{"compound": "hydrogen interstitial close to the amorphous Y2O3/amorphous SiO2 interface", "system": "1.3 Å into the amorphous SiO2 from interface 1, bonded to 1 O at charge +1, bonded to 1 Si at charge -1", "method": "DFT-HSE06", "remark": "one site in one model; includes a wider rearrangement of the stack; not converged with the cell's size; this method missed its lab check", "trap energy ET − EV for the +1/-1 transition, with respect to the a-Y2O3 valence band [eV]": 3.16, "E_CBM(a-Y2O3) − ε(+1/-1) [eV]": 1.99, "trap energy ET − EV for the +1/-1 transition, with respect to the a-SiO2 valence band [eV]": 4.58, "E_CBM(a-SiO2) − ε(+1/-1) [eV]": 2.89}